DFT results

| Formula | System | Functional | Remark | Initial state (IS) energy with the zero set at the noninteracting neutral dangling bond, gas-phase H2 and Si0.25Ge0.75 valence-band-edge hole [eV] |
|---|---|---|---|---|
| Si₂Ge≡Ge• centre near the SiO2/relaxed Si0.25Ge0.75(001) interface | 1.4 Å into the Si0.25Ge0.75 from interface 1, total charge +1, reaction: Ge-H + H in a bond of the channel → bare Ge + H2 | HSE06 | one path at one site in one model; the reactants have a lower arrangement; this method missed its lab check | 0.28 |